Calculated properties

tetragonal Pt4Ag (101) surface (I4/m), 9.9 Å thick layer
functional: PET-OMAD-S (machine-learned potential)
E_surf: 2.0 J/m^2

PdAuSb2, slab cut parallel to the (10-10) plane, thickness ≈ 15 Å, As substituted for the outermost Sb
functional: r²SCAN
vacuum work function: 4.9 eV